Calculated properties

Formula & Space group & System & Functional & Shortest bond length of In at the dislocation core in the -1 charge state [Å] & Löwdin Q(In), core site, charge state -1 [e] & Distance from the dislocation core center to the most stable site, q = -1 [Å] & Percentage excess in Voronoi volume, in the pristine core, at its preferred site in charge state -1 [%] \\
\hline
Ge & Fd$\bar{3}$m & In substituting for Ge at the 90° Shockley partial, Burgers vector 1/6⟨112⟩, line along ⟨110⟩, glide plane (111), core structure: glide set, with the double-period reconstruction, one defect per 16.1 Å of line & DFT (r2SCAN) & 2.59 & 0.06 & 4.2 & 7.2 \\